First-principles data

crystal & symmetry & case & functional & electron work function [eV] \\
\hline
tetragonal Ni2VZn & P4/mmm, No. 123 & (110) facet, 5.4 Å film & r2SCAN+rVV10 & 4.6 \\